First-principles data

vdW-DF3-opt1 predicts that AlRbBrCl<sub>5</sub> (P1) has an enthalpy of formation of -1.5 eV atom⁻¹.
WC predicts that Zr3IrRhNiAl3 (P-6) has an enthalpy of formation of -0.8 eV atom⁻¹.
HSE06 gives AlMgTlCl<sub>6</sub> (P312) an enthalpy of formation of -1.7 eV atom⁻¹.
PBEsol predicts that Zn<sub>5</sub>MgSe<sub>2</sub>Te<sub>4</sub> (P3m1) has an enthalpy of formation of -0.6 eV atom⁻¹.
LDA gives NaBeP (P63/mmc) an enthalpy of formation of -0.5 eV atom⁻¹.
PBEsol predicts that half-Heusler ZrCoSb (F-43m) has an enthalpy of formation of -0.8 eV atom⁻¹.
PBEsol+SOC gives Hg<sub>3</sub>Mg<sub>3</sub>Se<sub>5</sub>Te (P3m1) (remark: doubtful: it includes the strain energy of another functional's geometry) an enthalpy of formation of -0.7 eV atom⁻¹.
r2SCAN gives In<sub>3</sub>AgLa<sub>2</sub> (P3m1) an enthalpy of formation of -0.6 eV atom⁻¹.